LDA run on Mn2OsSi (F-43m) (remark: not the ground state; doubtful) finished: magnetic moment = 0.50 μB per atom
HSEsol run on BaMnAs (P4/nmm) (remark: doubtful: it relaxed to a cell whose proportions differ from the given one's by over 8%) finished: magnetic moment = 1.34 μB per atom
r²SCAN+rVV10 run on Fe3Pt3Sb2As (P-6) finished: magnetic moment = 0.94 μB per atom
HSE06 run on L12 FePd3, under an applied pressure of 5 GPa finished: magnetic moment = 1.16 μB per atom; vs expt.: FePd3 (Cu3Au type, Pm-3m) at ambient pressure: saturation moment per atom 1 μB (approximate value)
HSE06 run on Tl2MnSnSe4 (I-42m), constrained to the Tl2MnSnTe4 lattice finished: magnetic moment = 0.00 μB per atom
PBEsol run on CoAu (P4/nmm) finished: magnetic moment = 0.83 μB per atom
HISS run on Hg3Mn3Se4Te2 (P3m1) (remark: not the ground state) finished: magnetic moment = 1.25 μB per atom
MS1 run on Sr2MnO2Cl2 (I4/mmm), under uniaxial strain of -0.8% in the [001] direction finished: magnetic moment = 0.71 μB per atom